Simulation summary

crystal  system  theory  remark  result
the aqueous cleavage of the Ge-O bond of Ge(OH)F2-OSiH3 (a cluster model of SiGe's oxide) by F⁻  3 further explicit waters, etchant at 1 mol/L, associative path  ωB97M-V/SMD//B3LYP-D4  this method missed its lab check  electronic energy ΔE of the third reaction intermediate (adduct) measured from the separated reactants -85.4 kJ/mol; electronic energy of TS4 (H transfer) relative to the separated reactants -86.8 kJ/mol; E(adduct INT4) − E(separated reactants) -106.6 kJ/mol; electronic energy of the fifth transition state (Ge–O bond breaking) relative to the isolated reactants -98.8 kJ/mol; relative electronic energy of the product complex (separated reactants set to zero) -111.5 kJ/mol
reaction in which HF cleaves the Ge–N bond of GeF$_{3}$-NHGe(OH)$_{3}$, a model fragment of an oxidised germanium nitride surface, in an aqueous medium  extra explicit waters: 3, etchant: 1 M, mechanism: associative  ωB97M-V/SMD//B3LYP-D4  this method missed its lab check  electronic energy ΔE of the third reaction intermediate (adduct) measured from the separated reactants -97.3 kJ/mol; electronic energy of the fourth transition state relative to the separated reactants (Ge-F forms and H transfer) -87.9 kJ/mol; E(adduct INT4) − E(separated reactants) -146.8 kJ/mol; electronic energy of the fifth transition state (Ge–N bond breaking) relative to the isolated reactants -98.1 kJ/mol; relative electronic energy of the product complex (separated reactants set to zero) -142.8 kJ/mol
silicon nitride wet-etch step in which H2O cleaves the Si-N bond of the model cluster Si(NH$_{2}$)$_{2}$(OH)-NHSiH$_{3}$ in aqueous solution  in water alone, 1 additional explicit solvent water, associative mechanism  ωB97M-V/SMD//B3LYP-D4  this method missed its lab check  electronic energy ΔE of the third reaction intermediate (adduct) measured from the separated reactants -25.6 kJ/mol; electronic energy of the fourth saddle point (Si–N dissociation step) relative to the separated-reactant asymptote -20.7 kJ/mol; relative electronic energy of the product complex (separated reactants set to zero) -91.7 kJ/mol
Si(NH$_{2}$)$_{3}$–N(CH$_{3}$)SiH$_{3}$ + H2O (aqueous Si–N cleavage, SiCN cluster model)  associative reaction in pure water with 3 more waters included explicitly  ωB97M-V/SMD//B3LYP-D4  this method missed its lab check  electronic energy ΔE of the third reaction intermediate (adduct) measured from the separated reactants -73.9 kJ/mol; electronic energy of TS4 (H transfer) relative to the separated reactants -41.0 kJ/mol; E(adduct INT4) − E(separated reactants) -52.4 kJ/mol; electronic energy of the fifth transition state (Si–N bond breaking) relative to the isolated reactants -34.9 kJ/mol
cleavage of the Si–O bond in the Hf silicate model cluster SiF$_{3}$-OHf(OH)$_{3}$ by aqueous HF  extra explicit waters: 3, etchant: 1 M, mechanism: associative  ωB97M-V/SMD//B3LYP-D4  this method missed its lab check; includes the metal's uptake of water; the metal may hold too few waters; forms with a further bridge, which can be much lower, were left out  electronic energy ΔE of the third reaction intermediate (adduct) measured from the separated reactants -143.9 kJ/mol; electronic energy of TS4 (H transfer) relative to the separated reactants -136.5 kJ/mol; E(adduct INT4) − E(separated reactants) -137.8 kJ/mol; electronic energy of the fifth transition state (Si–O bond breaking) relative to the isolated reactants -114.0 kJ/mol; relative electronic energy of the product complex (separated reactants set to zero) -133.2 kJ/mol